Task: estimate the PBEsol result for AgInSeS (Pm).
Answer: formation energy from the elements -0.34 eV/atom

Q: What does r2SCAN give for Ag2SiS3 (Cmc21)?
A: The mass density is 4.415 g/cm³, the average nearest-neighbour interatomic distance is 2.242 Å, the unit-cell edge length a is 11.55 Å, the b-axis lattice constant is 7.050 Å, the c is 6.282 Å and the average nearest-neighbor distance around Si (CN = 4) is 2.151 Å.
In the lab, Ag2SiS3 (monoclinic, P21/c) shows a density of 4.3988 g/cm³ (calculated from X-ray cell).

Task: estimate the r2SCAN result for the La-Pd-In compound LaPd2In (R-3m, no. 166).
Answer: formation energy from the elements -0.84 eV/atom

Task: estimate the r2SCAN result for Rh3PtAl4 (Pmmm) (at 1.5 GPa).
Answer: average DOS within approximately ±0.2 eV of the Fermi level 0.257 states/eV per atom

Q: What does PET-OMat-S (machine-learned potential) give for the La-Pt-Ni-Al compound LaPtNiAl (R3m, no. 160) (remark: without LO-TO splitting)?
A: The maximum zone-center phonon frequency (no LO-TO splitting) is 321 cm-1.

Task: estimate the MACE-MPA-0+D3(BJ) (machine-learned potential) result for BaTiAs2O8 (P-3).
Answer: G_Hill 23.60 GPa, modulus of elasticity (Hill average) 59.07 GPa, elastic modulus C11 90.72 GPa, elastic modulus C12 14.94 GPa, elastic modulus C13 31.04 GPa and elastic modulus C33 40.27 GPa

Task: estimate the HSE06 result for the Ti-Rh-Pt compound TiRhPt (Imm2, no. 44).
Answer: formation energy from the elements -0.86 eV/atom

Task: estimate the PBEsol result for the Hf-Ti-Au-Cu compound HfTiAuCu (P4mm, no. 99) (remark: without LO-TO splitting).
Answer: maximum zone-center phonon frequency (no LO-TO splitting) 257 cm-1

Task: estimate the HSE06 result for FrRb2H3 (francium rubidium hydride) (P-3m1, no. 164).
Answer: calculated band gap Eg 3.29 eV

Q: What does HSE06 give for SrHfV2O8 (strontium hafnium vanadium oxide) (C2/m, no. 12)?
A: The average nearest-neighbor distance around V (CN = 4) is 1.700 Å.

Q: What does HSE06 give for AuIn2Sn2Sb (gold indium tin antimonide) (R-3m, no. 166) (remark: doubtful: it includes the strain energy of another functional's geometry)?
A: The formation energy from the elements is 0.01 eV/atom.

Q: What does HSE06 give for PbSnGe3Si3 (Pm, no. 6)?
A: The cell volume per atom is 24.9 Å3/atom.

Q: What does r2SCAN give for MnBeZn2O4 (manganese beryllium zinc oxide) (I-42m, no. 121)?
A: The largest on-site spin moment is 4.177 μB.

Q: What does SevenNet-0+D3(BJ) (machine-learned potential) give for ScLaGe2O7 (C2, no. 5)?
A: The G_Hill is 44.25 GPa, the modulus of elasticity (Hill average) is 117.2 GPa, the Poisson's ratio (Hill) is 0.324, the longitudinal acoustic velocity (polycrystalline average) is 5.939 km/s, the aggregate shear-wave velocity VS is 3.028 km/s and the Debye temperature ΘD from the average sound velocity is 421.1 K.

Task: estimate the r2SCAN result for KNbO3 (Amm2) (+3.38% shear strain between [001] and [100]).
Answer: average nearest-neighbour interatomic distance 2.058 Å, shortest bond length from Nb to its first coordination sphere 1.875 Å and largest Nb–ligand distance in the first coordination shell 2.187 Å

Task: estimate the r2SCAN+D3(BJ) result for RbCa2Cl5 (rubidium calcium chloride) (Immm, no. 71) (at 4.5 GPa).
Answer: εs 6.1